Calculated properties

At the r2SCAN meta-GGA level, Sc<sub>7</sub>C<sub>2</sub>Bi<sub>3</sub> (Cmmm, #65) shows a states at the Fermi level per eV per atom of its element (Sc 3d) of 0.66, a states at the Fermi level per eV per atom of its element (C 2p) of 0.065, a states at the Fermi level per eV per atom of its element (Bi 6s) of 0.022 and a states at the Fermi level per eV per atom of its element (Bi 6p) of 0.084. According to r2SCAN meta-GGA, NbPd<sub>2</sub>Pt (I4/mmm, #139) has a quadrupole coupling size (Pd) of 24.3 MHz and a highest NQR line (Pd) of 7.28 MHz. At the r2SCAN+rVV10 level, Pb<sub>2</sub>CdBr<sub>6</sub> (P-3, #147) shows a mean Bader basin volume (Pb) of 26.6 Å³, a mean Bader basin volume (Cd) of 17.3 Å³ and a mean Bader basin volume (Br) of 35.1 Å³. At the r2SCAN+U+rVV10 level, FrTiI<sub>3</sub> (C2/m, #12) shows a magnetic moment of 0.00 μB per atom. According to r2SCAN meta-GGA, Hf<sub>4</sub>CoZn<sub>3</sub> (P4/mmm, #123) (remark: metallic, and in good metals electrons carry most of the heat) has a bulk over shear modulus of 2.40, a longitudinal sound speed of 4.15 km/s, a transverse sound speed of 2.15 km/s, a mean sound speed of 2.41 km/s, a Debye temperature of 277 K and a minimum lattice thermal conductivity of 0.70 W/(m K). At the r2SCAN+rVV10 level, Ba<sub>3</sub>SiO (Pnma, #62) shows an electron mass (along b) of 0.26 m_e, an electron mass (along a) of 0.61 m_e and an electron mass (along c) of 1.1 m_e. At the r2SCAN meta-GGA level, BaZn<sub>2</sub>Si<sub>2</sub>O<sub>7</sub> (Cmcm, #63) shows a distance to the next valence band of 0.13 eV. According to r2SCAN+rVV10, Sc<sub>2</sub>SbTe (P6<sub>3</sub>/mmc, #194) has a wavelength (dip in reflectance) of 520 nm and a reflectance (dip in reflectance) of 33 %. According to HSE06 hybrid DFT, Tl<sub>3</sub>CuZn<sub>2</sub>F<sub>9</sub> (C2/m, #12) has a calculated band gap of 3.16 eV. According to r2SCAN meta-GGA, Au<sub>4</sub>SnP<sub>10</sub> (R3m, #160) has a wavelength (dip in reflectance) of 670 nm and a reflectance (dip in reflectance) of 40 %. According to r2SCAN meta-GGA, MoRhPt<sub>2</sub> (I-4m2, #119) has a colour CIELAB (L*) of 87, a colour CIELAB (a*) of 1, a colour CIELAB (b*) of 0.00 and a colour CIELAB (C*) of 1. According to r2SCAN+rVV10, C11H17CoNO7S2 (C2/c) has a magnetic moment of 0.08 μB per atom.